Calculated properties

When the reaction [C4H4N]* + Hf(NMe2)4 → NMe2* + [C4H4N]Hf(NMe2)3 (Hf(NMe2)4 = tetrakis(dimethylamido)hafnium) at a full inhibitor layer of pyrrole (bound by pyrrole + OH* → C4H4N* + H2O; 3.3 per nm²), less one molecule per cell, on amorphous HfO2 with 6.7 OH/nm² (1.19 nm² cell) is calculated with r²SCAN+rVV10 (remark: not checked against measurements; from a constrained structure, not a true saddle; one patch of a glass that a learned potential made; the products lie above the transition state), the transition-state energy relative to the separated reactants is -0.54 eV. When the gas-phase insertion In(CH3)3 + SiH2 → In(SiH2CH3)(CH3)2 is calculated with ωB97X-D3(BJ), the In–C bond distance (reacting bond, first reactant) is 2.15 Å, the Mayer bond order of the first reactant's reacting indium–carbon bond is 1.03 and the Hirshfeld stockholder charge of the first reactant's indium atom is 0.60 e. We ran CCSD(T)//ωB97X-D3(BJ) on the SiH3CH2CH2⁺ + SiH3 + 2e⁻ channel in electron ionization of gas-phase (CH2SiH3)2 (parent molecule: 1,4-disilabutane) (remark: not checked against measurements) and found that its 0 K thermochemical limit for the reaction is 10.52 eV. When an O atom (bonded to 2 In and 1 Ga; 3.68 Å from the defect) at interstitial H (charge +1; as a hydroxyl; nearest metals In at 2.5 Å, Ga at 2.6 Å, In at 2.7 Å, In at 2.7 Å and In at 2.8 Å) in amorphous indium gallium zinc oxide with an atomic ratio of In:Ga:Zn = 3:1:1 is calculated with HSE06 on r²SCAN geometries (remark: such values missed their lab check; a learned potential made the glass), the C_Q(¹⁷O) is 4.46 MHz.